DFT results

DFT (r2SCAN) gives NbGa2Al [I-4m2] a cell volume per atom of 15.7 Å3/atom.